Simulation summary

Fr2BrCl7 (I4/mmm, tetragonal); r2SCAN+rVV10 shifted to the HSE06 gap; lowest photon energy with direct absorption coefficient α_dir ≥ 1 μm⁻¹ 2.90 eV; calculated absorption onset energy minus bandgap 0.00 eV; lowest photon energy with direct absorption coefficient α_dir ≥ 10 μm⁻¹ 2.93 eV; α_direct at λ = 589 nm 0.00 per μm; photovoltaic efficiency limit of a 0.5 μm film from direct optical transitions 5.8 %
FeNi12Si3 (P4/mmm, tetragonal); r²SCAN; bulk modulus B0 232 GPa
La4Zn3Ge (P4/mmm, tetragonal); r²SCAN; imaginary part of the interband dielectric function at 3 eV 11; imaginary part of the interband dielectric function at 5 eV 6.4
Sr4Sn3VO12 (Fmmm, orthorhombic); r2SCAN+U shifted to the HSE06 gap; lowest photon energy with direct absorption coefficient α_dir ≥ 10 μm⁻¹ 4.82 eV; α_direct at λ = 589 nm 0.00 per μm; photovoltaic efficiency limit of a 0.5 μm film from direct optical transitions 0.7 %